monoclinic Hf2ZrTiN4 (Cm) ((010) in-plane biaxial strain of -1.5%) was studied in PET-OMAD-S (machine-learned potential), where its cell volume per atom equals 10.8 Å3/atom.